Computed values

1. bare iridium (111) substrate, band of the antisymmetric deformation of CH3 bonded to Si (mixed with the antisymmetric deformation of CH3 bonded to N; umbrella of CH3 bonded to N; 5 modes per cell) at the reacting site after the step SiMe3* → SiMe2* + Me* (earlier: SiMe3(NMe2) dissociates at its bond to NMe2), 1.0 nm² surface cell: DFT (PBEsol) (remark: such values missed their lab check in r2SCAN+rVV10; the product may have lower forms) harmonic freq. (intensity-weighted avg.) 1345 cm-1
2. hydroxylated (101) face of α-cristobalite SiO2 with 4.9 OH nm⁻² present as single silanols, band of the rock of CH3 bonded to C (mixed with the Hf-N stretch of N bonded to two C and Hf; symmetric N-C stretch of CH2 bonded to C and N; the 5th highest in wavenumber of 7 such; one mode per cell) at the reacting site after the step O-H* + Hf(NEt2)4 → O-Hf(NEt2)3* + HNEt2, 1.6 nm² surface cell: DFT (PBEsol) (remark: such values missed their lab check in r2SCAN+rVV10; the product may have lower forms) harmonic frequency 580 cm-1
3. bare tungsten (110) substrate, band of the C-C stretch of CH bonded to two C and W (mixed with the bend of CH bonded to two C and three W; the lower in wavenumber of 2 such; 2 modes per cell) at the reacting site after the step RuCp2 → Ru(C5H5)* + C5H5*, 1.1 nm² surface cell: rev-vdW-DF2 (remark: such values missed their lab check in r2SCAN+rVV10; the product may have lower forms) harmonic freq. (intensity-weighted avg.) 938 cm-1
4. hydroxylated m-HfO2(-111) with 2.3 terminal and 2.3 bridging OH groups per nm², band of the O-H stretch of hydrogen-bonded OH bonded to two Hf (one mode per cell) at the reacting site after the step O-H* + RuCp2 → O-Ru(C5H5)* + CpH, 1.3 nm² surface cell: rev-vdW-DF2 (remark: such values missed their lab check in r2SCAN+rVV10; the product may have lower forms) harmonic frequency 3073 cm-1
5. zinc-blende aluminum arsenide [No. 216], H at an interstitial site complexed with an As vacancy, charge 0, C2v symmetry, local vibrational mode: the 3rd highest of 7, a bend or wag of H across its bonds to Al and Al: PBEsol at r2SCAN's lattice (remark: the cell may be too small; may depend on the cell's size and k-points) harmonic vibrational frequency 605 cm-1
6. bixbyite yttrium oxide, Si on the Y site complexed with Ge on the Y site, charge 0, C1 symmetry, local vibrational mode: the 3rd highest of 4, mainly a stretch of O-Si: HSE06 at r2SCAN's lattice (remark: its lab check passed, but had no case like this) harmonic vibrational frequency 770 cm-1
7. hydroxylated α-Al2O3(0001) slab bearing 15.3 bridging OH per square nanometer of surface, band of the wag of CH2 bonded to C and Ru (mixed with the bend of OH bonded to two Al; 2 modes per cell) at the reacting site after the step Ru(dmbd)(CO)3 → Ru(dmbd)(CO)2* + CO (dmbd = 2,3-dimethylbutadiene), 1.4 nm² surface cell: rev-vdW-DF2 (remark: such values missed their lab check in r2SCAN+rVV10; the product may have lower forms) harmonic freq. (intensity-weighted avg.) 947 cm-1
8. amorphous InGaZnO4 surface carrying 6.9 × 10¹⁴ OH/cm², band of the Si-H stretch of SiH3 bonded to O (the 2nd highest in wavenumber of 3 such; one mode per cell) at the reacting site before the step O-H* + O-SiH3* → (O)2SiH2* + H2 (earlier: SiH3(NiPr2) binds at O-H and loses NiPr2 as HNiPr2), 1.2 nm² surface cell: rev-vdW-DF2 (remark: such values missed their lab check in r2SCAN+rVV10; one small patch, and a learned potential made the glass) harmonic frequency 2105 cm-1
9. (0001)-oriented β-Si3N4 with 6.0 NH2 and 6.0 NH surface species per nm², band of the C-C stretch of CH3 bonded to C (the 3rd highest in wavenumber of 3 such; 2 modes per cell) at the reacting site after the step N-H* + Mo(NtBu)2(NMe2)2 → N-Mo(NtBu)2(NMe2)* + HNMe2, 1.5 nm² surface cell: r2SCAN+rVV10 (remark: such values missed their lab check in r2SCAN+rVV10; the product may have lower forms) harmonic freq. (intensity-weighted avg.) 813 cm-1, harmonic frequency ω of the deuterated analog (D for H) 703 cm-1
10. bare Ru(0001), band of the rock of CH3 bonded to N (mixed with the antisymmetric N-C stretch of CH3 bonded to N; the 2nd highest in wavenumber of 3 such; 6 modes per cell) at the reacting site after the step Ti(NMe2)4 → Ti(NMe2)3* + NMe2*, 1.0 nm² cell: DFT (PBEsol) (remark: such values missed their lab check in r2SCAN+rVV10; the product may have lower forms) harmonic freq. (intensity-weighted avg.) 1098 cm-1
11. diamond(111) with one C–H bond at each surface C atom, band of the bend of CH bonded to three C (mixed with the motion of the slab's own bonds; 8 modes per cell) at the reacting site after the step C-H* + Hf(NMe2)4 → C-Hf(NMe2)3* + HNMe2, 0.9 nm² surface cell: DFT (PBEsol) (remark: the product may have lower forms) harmonic freq. (intensity-weighted avg.) 1205 cm-1
12. bare Mo(110), gain peak (mostly the antisymmetric C-H stretch of CH3 bonded to C) in the infrared difference spectrum (after less before, reacting groups only, field normal to the surface, 20 cm-1 line width) of the step SiH3(NiPr2) → SiH3* + NiPr2*, 1.1 nm² cell: r2SCAN+rVV10 (remark: such values missed their lab check in r2SCAN+rVV10; the product may have lower forms) harmonic frequency 3112 cm-1
13. 3C-gallium phosphide, Ga vacancy complexed with N on the P site, charge -1, C3v symmetry, local vibrational mode: the 2nd highest of 2, in a phonon gap: DFT (r2SCAN) (remark: its lab check passed, but had no case like this; the cell may be too small) harmonic vibrational frequency 299 cm-1, harmonic vibrational frequency (64-site supercell, single k-point) 310 cm-1, harmonic frequency ω with nitrogen-15 substituted for the defect's nitrogen-14 atom 294 cm-1
14. zinc-blende ZnSe [F-43m], vacancy of Zn next to interstitial H, charge -1, C3v symmetry, local vibrational mode: the highest of 2, mainly a stretch of Se-H: DFT (r2SCAN) harmonic vibrational frequency 2265 cm-1, harmonic vibrational frequency (64-site supercell, single k-point) 2273 cm-1, ω_harm (defect H → D) 1612 cm-1
15. wurtzite BeO [P63mc], F on O's site next to interstitial H, charge -2, Cs symmetry, local vibrational mode: the 3rd highest of 3: RPBE at r2SCAN's lattice harmonic vibrational frequency (104-site supercell, single k-point) 1597 cm-1
16. bare copper (111) substrate, band of the Mo-Cl stretch of Cl bonded to Mo (one mode per cell) at the reacting site after the step MoO2Cl2 → MoO2Cl* + Cl*, 0.9 nm² surface cell: rev-vdW-DF2 (remark: such values missed their lab check in r2SCAN+rVV10; the product may have lower forms) harmonic frequency 409 cm-1
17. α-germanium, substitutional N impurity complexed with a substitutional In impurity, at the measured lattice, charge 0, C3v symmetry, local vibrational mode: the highest of 2, 2-fold degenerate: hybrid DFT (HSE06) harmonic vibrational frequency (64-site supercell, single k-point) 453 cm-1
18. beta-gallium oxide, S on the O site complexed with Mg on the Ga site, charge +3, at a 6-fold site of Ga and a 3-fold site of O, C1 symmetry, local vibrational mode: the highest of 2, mainly a stretch of O-S: DFT (r2SCAN) (remark: its lab check passed, but had no case like this; may lie within the host's longitudinal optical band) harmonic vibrational frequency 847 cm-1, ω_harm (³²S → ³⁴S at the defect S atom) 840 cm-1, harmonic LVM frequency with one ¹⁶O located 1.60 Å from the defect S replaced by ¹⁸O 821 cm-1
19. alpha-gallium nitride, native N interstitial complexed with Sc on the Ga site, charge +1, Cs symmetry, local vibrational mode: the highest of 2, mainly a stretch of N-N: RPBE at r2SCAN's lattice harmonic vibrational frequency 1505 cm-1
20. clean Si0.25Ge0.75(001)-2×1, band of the antisymmetric B-H stretch of BH2 bonded to Si (one mode per cell) at the reacting site after the step BH3(g) → BH2* + H* (at the two atoms of one dimer (bare Si and bare Si)), 2.5 nm² cell: r2SCAN+rVV10 (remark: the product may have lower forms) harmonic frequency 2650 cm-1, anharmonic frequency (Morse estimate) 2550 cm-1, harmonic frequency ω of the deuterated analog (D for H) 1982 cm-1
21. rutile GeO2 [P42/mnm], Si on Ge's site next to interstitial H, charge +1, Cs symmetry, local vibrational mode: the 3rd highest of 4, a bend or wag of H across its bond to O: HSE06 at r2SCAN's lattice harmonic vibrational frequency 960 cm-1
22. otherwise H-covered Si(110), band of the antisymmetric deformation of SiH3 bonded to Si (2 modes per cell) at the reacting site after the step Si2H6(g) → Si2H5* + H* (at two bonded surface atoms (bare Si and bare Ge)), 1.3 nm² cell: r2SCAN+rVV10 (remark: the product may have lower forms) harmonic freq. (intensity-weighted avg.) 945 cm-1, harmonic frequency ω of the deuterated analog (D for H) 677 cm-1
23. wurtzite aluminum nitride, Si on the Al site complexed with B on the Al site, charge -1, C1 symmetry, local vibrational mode: the 4th highest of 4, in a phonon gap: DFT (r2SCAN) (remark: its lab check passed, but had no case like this) harmonic vibrational frequency 593 cm-1, harmonic vibrational frequency with the defect's ¹¹B replaced by ¹⁰B 598 cm-1
24. hydroxylated hexagonal La2O3(0001), with 10.0 OH per nm², band of the Hf-O stretch of OH bonded to Hf and two La (mixed with the skeletal bend at La bonded to eight O; one mode per cell) at the reacting site before the step O-HfCl3* + H2O → O-HfCl2(OH)* + HCl (earlier: HfCl4 binds at O-H and loses Cl as HCl), 1.2 nm² cell: DFT (PBEsol) (remark: such values missed their lab check in r2SCAN+rVV10; one of several forms of this termination) harmonic frequency 511 cm-1
25. 4H-silicon carbide, F at an interstitial site complexed with Mg on the Si site, 4H polytype, charge +1, C1 but nearly Cs symmetry, local vibrational mode: the 3rd highest of 5, mostly of atoms other than the defect's F and Mg, in a phonon gap: RPBE at r2SCAN's lattice (remark: its lab check passed, but had no case like this; the ground state's spin is unsure) harmonic vibrational frequency 662 cm-1